HSE06 on r²SCAN geometries run on amorphous InGaZnO4 quenched at 3 K/ps, O atom (bonded to 1 In, 2 Ga and 1 Zn at 1.90 to 2.18 Å), pristine, quenched model 1 (remark: such values missed their lab check; a learned potential made the glass) finished: C_Q (e²qQ/h) of ¹⁷O = -2.58 MHz